{"compound": "baddeleyite-type hafnium dioxide", "system": "C interstitial defect, spin-polarized, total moment 1 μB at charge state -3 and 0 μB at charge state -4, not the lowest-energy structure but a metastable one at charge state -3", "method": "HISS + one-dimensional multiphonon theory with HSE06 coupling", "remark": "one charge is never the lowest (negative U); the same atoms are lower as another defect; an unsure charge correction; other routes probably dominate; the repulsion is overstated; depends on where the coupling is taken; such values missed their lab check badly, and real capture can be far faster", "direct multiphonon capture cross-section at 300 K (electron capture at charge -3) [cm²]": 2.7e-22}